## 4H-CSi (space group P63mc), Be at the Si position, 4H polytype, Si(h) site, q = -2, no phonon-carrier scattering, defect concentration 1×10²⁰ cm⁻³
PBEsol (partly with r2SCAN force constants) + T-matrix and Boltzmann transport results
remark: the same calculation in r2SCAN missed its lab check on dopants that give free carriers; the defect's scattering is probably a little low; the change in the bonds probably reaches beyond the atoms calculated
average inverse phonon lifetime due to defects at 2 THz: 0.064 ns⁻¹
average inverse phonon lifetime due to defects at 3 THz: 0.30 ns⁻¹
average inverse phonon lifetime due to defects at 4 THz: 0.91 ns⁻¹
average inverse phonon lifetime due to defects at 6 THz: 4.9 ns⁻¹
average inverse phonon lifetime due to defects at 8 THz: 28 ns⁻¹
average inverse phonon lifetime due to defects at 12 THz: 81 ns⁻¹

## wurtzite AlN (space group P63mc), Ge at the Al position, N_defect = 1e20 cm^-3, charge state +1, free-carrier scattering omitted
HSE06 (partly with r2SCAN force constants) + T-matrix and Boltzmann transport results
remark: the same calculation in r2SCAN missed its lab check on dopants that give free carriers; the defect's scattering is probably a little low
average inverse phonon lifetime due to defects at 2 THz: 0.40 ns⁻¹
average inverse phonon lifetime due to defects at 3 THz: 2.5 ns⁻¹
average inverse phonon lifetime due to defects at 4 THz: 11 ns⁻¹
average inverse phonon lifetime due to defects at 6 THz: 130 ns⁻¹
average inverse phonon lifetime due to defects at 8 THz: 64 ns⁻¹
average inverse phonon lifetime due to defects at 12 THz: 48 ns⁻¹

## cubic AsB (space group F-43m), P at the B position, charge state +1, 1 unpaired electron, free-carrier scattering neglected, defect concentration 1 × 10²⁰ cm⁻³
r2SCAN + T-matrix and Boltzmann transport results
remark: this method missed its lab check on dopants that give free carriers; leaves out scattering by the defect's spin or reorientation; rough, as its electronic state depends on the k-points
average inverse phonon lifetime due to defects at 1.5 THz: 4.4 ns⁻¹
average inverse phonon lifetime due to defects at 2 THz: 33 ns⁻¹
average inverse phonon lifetime due to defects at 3 THz: 220 ns⁻¹
average inverse phonon lifetime due to defects at 4 THz: 73 ns⁻¹
average inverse phonon lifetime due to defects at 6 THz: 56 ns⁻¹
average inverse phonon lifetime due to defects at 8 THz: 55 ns⁻¹

## beta-Ga2O3 (space group C2/m), Au on Ga's site, octahedral Ga site, charge +2, no free-carrier scattering, 1e20 defects/cm³
PBEsol (partly with r2SCAN force constants) + T-matrix and Boltzmann transport results
remark: the same calculation in r2SCAN missed its lab check on dopants that give free carriers; the defect's scattering is probably a little low
average inverse phonon lifetime due to defects at 1.5 THz: 3.7 ns⁻¹
average inverse phonon lifetime due to defects at 2 THz: 16 ns⁻¹
average inverse phonon lifetime due to defects at 3 THz: 53 ns⁻¹
average inverse phonon lifetime due to defects at 4 THz: 58 ns⁻¹
average inverse phonon lifetime due to defects at 6 THz: 84 ns⁻¹

## α-Al2O3, Cr at the Al position, defect conc. 1E20/cm³, zero charge, 3 unpaired e⁻
r2SCAN + T-matrix and Boltzmann transport results
remark: this method missed its lab check; leaves out scattering by the defect's spin or reorientation
average inverse phonon lifetime due to defects at 2 THz: 0.11 ns⁻¹
average inverse phonon lifetime due to defects at 3 THz: 0.63 ns⁻¹
average inverse phonon lifetime due to defects at 4 THz: 2.2 ns⁻¹
average inverse phonon lifetime due to defects at 6 THz: 17 ns⁻¹
average inverse phonon lifetime due to defects at 8 THz: 41 ns⁻¹
average inverse phonon lifetime due to defects at 12 THz: 44 ns⁻¹

## wurtzite OZn, O vacancy, defect conc. 1E20/cm³, charge 0
PBEsol (partly with r2SCAN force constants) + T-matrix and Boltzmann transport results
remark: the same calculation in r2SCAN missed its lab check; a lower structure may have been missed; this charge state may not be the stable one
average inverse phonon lifetime due to defects at 1.5 THz: 1.7 ns⁻¹
average inverse phonon lifetime due to defects at 2 THz: 9.4 ns⁻¹
average inverse phonon lifetime due to defects at 3 THz: 48 ns⁻¹
average inverse phonon lifetime due to defects at 4 THz: 50 ns⁻¹

## zinc-blende InP (space group F-43m), Bi at the In position, defect conc. 1E20/cm³, charge 0
PBEsol (partly with r2SCAN force constants) + T-matrix and Boltzmann transport results
remark: the same calculation in r2SCAN missed its lab check; from a small supercell, whose images affect the defect strongly
average inverse phonon lifetime due to defects at 0.5 THz: 0.36 ns⁻¹
average inverse phonon lifetime due to defects at 1 THz: 14 ns⁻¹
average inverse phonon lifetime due to defects at 1.5 THz: 130 ns⁻¹
average inverse phonon lifetime due to defects at 2 THz: 42 ns⁻¹
average inverse phonon lifetime due to defects at 3 THz: 4.9 ns⁻¹

## beta-N4Si3, O at an interstitial site, N_defect = 1e20 cm^-3, charge state -2, free-carrier scattering omitted
PBEsol (partly with r2SCAN force constants) + T-matrix and Boltzmann transport results
remark: the same calculation in r2SCAN missed its lab check on dopants that give free carriers; the defect's scattering is probably a little low; this method makes the pure crystal's conductivity far too high
average inverse phonon lifetime due to defects at 2 THz: 0.60 ns⁻¹
average inverse phonon lifetime due to defects at 3 THz: 6.5 ns⁻¹
average inverse phonon lifetime due to defects at 4 THz: 12 ns⁻¹
average inverse phonon lifetime due to defects at 6 THz: 130 ns⁻¹
average inverse phonon lifetime due to defects at 8 THz: 130 ns⁻¹
average inverse phonon lifetime due to defects at 12 THz: 120 ns⁻¹